{"formula": "ordered W0.5Mo0.5N", "sg": "P3m1", "case": "neutral Mo on the W site (site 1 of 2), under -2% of biaxial strain in the (0001) plane, 32-atom cell, from the pure elements", "xc": "MACE-MPA-0 (machine-learned potential)", "defect formation energy [eV]": -0.3}
{"formula": "GaB6As", "sg": "C2", "case": "neutral B-site vacancy (site 11 of 12), 32-atom cell, from the pure elements", "xc": "GGA-PBE", "defect formation energy [eV]": 1.6}
{"formula": "tetragonal tungsten disilicide", "sg": "I4/mmm", "case": "neutral Si on the W site, 27-atom cell, W-rich", "xc": "AM05", "remark": "doubtful: it includes the strain energy of another functional's geometry", "defect formation energy [eV]": 5.3}
{"formula": "ordered Sn0.2Ge0.1Si0.7", "sg": "Imm2", "case": "neutral Si-site vacancy (site 4 of 7), 30-atom cell, from the pure elements", "xc": "r²SCAN", "defect formation energy [eV]": 2.1}